Computed values

| Crystal | System | Functional | Remark | Result |
|---|---|---|---|---|
| amorphous phase of In-Ga-Zn-O with 1:4:1 cation stoichiometry | Ga atom (bonded to 4 O; 3.68 Å from the defect) at interstitial H (charge -1; as H on metal; nearest metals Ga at 1.6 Å, Zn at 2.4 Å, Ga at 2.8 Å, Zn at 2.9 Å and Ga at 3.0 Å) | HSE06 on r2SCAN geometries | such values missed their lab check; a learned potential made the glass; usually not the lowest form at this charge | quadrupole interaction constant C_Q of the ⁷¹Ga nucleus 13.0 MHz |
| amorphous phase of In-Ga-Zn-O with 4:1:1 cation stoichiometry | O atom (bonded to 3 In and 1 Zn; 3.42 Å from the defect) at an O vacancy (charge 0; the missing O was bonded to 4 In; nearest metals In at 1.8 Å, In at 2.1 Å, In at 2.2 Å, In at 2.8 Å and In at 3.5 Å) | LAK on r2SCAN geometries | such values missed their lab check; a learned potential made the glass; includes a lasting rearrangement of the glass | oxygen-17 quadrupolar coupling C_Q 1.72 MHz |
| reactant complex of the protolysis reaction MoOCl3 + CH3CH(CH3)OH → MoO(CH3CH(CH3)O)Cl2 + HCl in the gas phase | calculated as a doublet | ωB97X-D3(BJ) | - | molar entropy at 298 K and 1 bar referenced to the isolated reactants -188.7 J/(mol K); sum of Hirshfeld atomic charges Σq over the fragment from reactant 1 -0.25 e; fragment spin population of reactant 1 0.98 |
| tetragonal strontium titanium trioxide | Co_Ti, charge -2, spin 3/2, about Ci symmetry, nucleus: Co with 6 O at 2.05 Å, part of the defect and with the most spin | r2SCAN on HSE06 geometries | some of the distortion may be the host's own | spin-up minus spin-down electron count in the atom's Voronoi cell 2.676 electrons |